Calculated properties

Calculations on an isolated sheet of HfSeTe in P3m1 (3 layers) with vdW-DF-cx yield a density of states within about 0.2 eV of the Fermi level of 0.220 states/eV per atom. With SevenNet-l3i5 (machine-learned potential), we obtain for a substitutional Zn impurity at the Ga site in GaAs (gallium(III) arsenide) in I$\bar{4}$m2 (under -3% of biaxial strain in the (001) plane, 1 in 16) a substitution energy of 0.16 eV. With r2SCAN, we obtain for the (100) surface of HfGeO4 in Cmmm (9.7 Å film) a mean distance to the nearest neighbour of 1.899 Å, a distance between the film's outermost nuclei of 9.103 Å and a shortest distance between two atoms of 1.793 Å. Calculations on a neutral As vacancy (next to 2 Ga and 2 In) in In$_2$Ga$_3$Al$_2$As$_7$ in P1 (28-atom cell) with PBEsol yield a mean outward shift of the defect site's first shell of neighbours of -0.265 Å and a largest shift of a host atom of 0.913 Å.